Simulation summary

When the gas-phase dissociation Hacac → CH3CCHC(O)CH3 + OH (parent molecule: acetylacetone (enol)) is calculated with ωB97M-V//ωB97X-D3(BJ) (remark: not checked against measurements), the D_0 is 5.18 eV.
When the gas-phase dissociation EtNH2 → CH2NH2 + CH3 (parent molecule: ethylamine) is calculated with B2GP-PLYP-D3(BJ)//ωB97X-D3(BJ) (remark: not checked against measurements), the D_0 is 3.37 eV.
We ran PBE0-D3(BJ)//ωB97X-D3(BJ) on the gas-phase dissociation VO(OiPr) → V(OiPr) + O (remark: not checked against measurements) and found that its D_0 is 6.18 eV.
We ran B2GP-PLYP-D3(BJ)//ωB97X-D3(BJ) on the gas-phase dissociation InH(OEt) → InH + OEt (remark: not checked against measurements; a structure keeps a stray imaginary mode) and found that its D_0 is 1.85 eV.